Calculated properties

When Hf$_{15}$Ru intermetallic (space group Pm$\bar{3}$m) is calculated with PET-OMat-S (machine-learned potential), the heat of formation is 0.03 eV per atom. We ran DFT (PBEsol) on lithium gold chloride (Li$_{3}$AuCl$_{4}$) (space group R3m) and found that its heat of formation is -1.34 eV per atom.